| compound | symmetry | functional | result |
|---|---|---|---|
| PuTiO3Cl | C2/m | r2SCAN | formation energy -3.24 eV/atom |
| La2Mg4RuPt | Amm2 | r2SCAN | interband ε2 (0.5 eV) 74; interband ε2 (0.75 eV) 41; interband ε2 (1 eV) 32; interband ε2 (1.25 eV) 22; interband ε2 (1.5 eV) 19; interband ε2 (2 eV) 16 |
| C14H28Cu2O20 | P-1 | r2SCAN+rVV10 shifted to the HSE06 gap | onset of direct absorption at 1 per μm 3.41 eV; calculated onset above band gap 0.10 eV; onset of direct absorption at 10 per μm 4.65 eV; direct absorption at 589 nm 0.00 per μm; efficiency of an ideal solar cell 0.5 μm thick by direct absorption 1.0 % |
| CaCrP2O7 | P21/c | r2SCAN+U | nearest neighbours (P–O) 1.50 Å; nearest neighbours (Cr–O) 2.06 Å; nearest neighbours (Ca–O) 2.30 Å |
| Fe2ZrGa | Pmma | r2SCAN | largest spin moment within a sphere 2.51 μB; best other order less best altermagnet -277 meV per magnetic atom |
| MgCo2Sn2 | Pmmn | r2SCAN | states at Fermi level with spin-orbit coupling 0.55 per eV per atom |
| MgNiO3 | R-3 | r2SCAN+U | elastic constant (C15) 1.4 GPa |
| La2OSe2 | Pnma | r2SCAN+rVV10 | distance to the next valence band 0.06 eV |